DFT results

We ran PBEsol on ZrPdNiSn in F-43m, no. 216 and found that its atomic volume is 16.4 Å³/atom. We ran HSE06 on the (100) YFeF6 surface in C2/m, no. 12 (5.2-Å-thick slab) and found that its magnetic moment per atom is 0.62 Bohr magnetons per atom. We ran PET-OMat-S (machine-learned potential) on Li substituting for Pd (site 1 of 2) in La8PtPd5 in I-4, no. 82 (substituted fraction x = 1/10) and found that its substitution energy E_sub is 2.20 eV. When P substituting for O in wurtzite beryllia in P63mc, no. 186 (2.78% P doping) is calculated with TPSS, the total magnetic moment per cell is 0.999 Bohr magnetons and the maximum atom-resolved spin moment is 0.330 Bohr magnetons. When the (110) TaCoAl2 surface in P4/mmm, no. 123 (12.0-Å-thick slab) is calculated with PET-OMat-S (machine-learned potential), the specific surface energy is 1.96 J m-2. When Cl substituting for O in VOF2 in Pnn2 (1 in 8) is calculated with r²SCAN, the length of lattice vector a is 5.385 angstrom, the length of lattice vector b is 7.408 angstrom, the c lattice constant is 5.202 angstrom, the average distance from the dopant site to its nearest neighbor is 2.318 angstrom and the volume change per atom is 0.757 %. When Pd substituting for Au (site 2 of 2) in Ca5Au4In in P4/mmm (1 in 16) is calculated with PBEsol, the substitution energy E_sub is 0.31 eV. We ran MS-B86bl on a neutral F vacancy defect in yttrium fluoroselenide in P4/nmm, no. 129 (24-atom supercell, elemental reference states) (remark: doubtful: it includes the strain energy of another functional's geometry) and found that its formation energy E_f is 5.52 eV.